Calculated properties

Q: What does HSE06 give for a configurationally random alloy of Sn₀.₈₉₃Ge₀.₁₀₇S [Pnma]?
A: The calculated electronic band gap is 1.24 eV.

Q: What does HSE06 give for a random alloy of Mo0.75W0.25O3 [P21/c]?
A: The calculated electronic band gap is 2.79 eV.

Q: What does r2SCAN give for Y3ScO6 [Ia-3]?
A: The calculated electronic band gap is 4.33 eV.

Task: estimate the HSE06 result for a random alloy of Mg0.25Zn0.75Se [P63mc].
Answer: calculated electronic band gap 2.75 eV